Within DFT (PBEsol), the (1 1 1) surface plane of face-centered cubic Pd (film thickness 4.5 Å) is found to have a surface energy per unit area of 1.71 J/m2. Experiment gives Pd (fcc, Fm-3m) a mean surface energy of 2.1 J/m².

The (0 1 0) surface plane of Mg$_{2}$Ir$_{3}$Zn$_{3}$ (Amm2) (film thickness 17.8 Å) was studied in r²SCAN+SOC (remark: doubtful: it includes the strain energy of another functional's geometry), where its surface energy per unit area equals 1.57 J/m2.

The (0 1 0) surface plane of AgSn$_{2}$As$_{3}$ (Cc) (film thickness 6.4 Å) was studied in PET-OMat-S (machine-learned potential), where its surface energy per unit area equals 0.43 J/m2.

Within BLYP, the (1 0 0) surface plane of ThCr2Si2-type SrCo$_{2}$Si$_{2}$ (film thickness 3.9 Å) (remark: doubtful: it includes the strain energy of another functional's geometry) is found to have a surface energy per unit area of 1.15 J/m2.